DFT results

AgGaOS (P21/c), (001) surface, 14.6 Å film; HLE17; E_vac − E_CBM: 5.64 eV
Sr2CrN3 (P-1), (001) surface, 12.1 Å film; r2SCAN+rVV10; E_vac − E_CBM: 2.14 eV
ordered Hg0.4Zn0.6Se (Imm2, #44), (100) facet, 4.1 Å film; GGA-PBEsol; E_vac − E_CBM: 3.83 eV
Ag2SiSeTe2 (Cmc21, #36), (010) facet, 11.1 Å film; r²SCAN; E_vac − E_CBM: 4.21 eV
BaSrCdPBi (Cmc21, #36), (100) facet, 9.2 Å film; HSE; E_vac − E_CBM: 2.79 eV
RhPCl2 (P3m1), sheet, 2 layers; rVV10 (remark: doubtful); E_vac − E_CBM: 6.14 eV
TeP2O6F2 (P-3, #147), two-dimensional (2D) nanosheet, 2 layers; r2SCAN+rVV10; E_vac − E_CBM: 3.08 eV
CaSb2F12, point defect v_F^{0} (site 1 of 6) in a sheet, 30-atom cell; GGA-PBEsol (remark: doubtful); E_vac − E_CBM: 7.11 eV